Calculated properties

r²SCAN+rVV10 predicts that diethylzinc adsorbed on a full inhibitor layer of butanethiol (bound by BuSH → C4H9S* + ½ H2; 5.9 per nm²) on bare molybdenum(110) (1.54 nm² supercell) (remark: not checked against measurements) has an energy of molecular adsorption, with negative values meaning bound of -0.44 eV.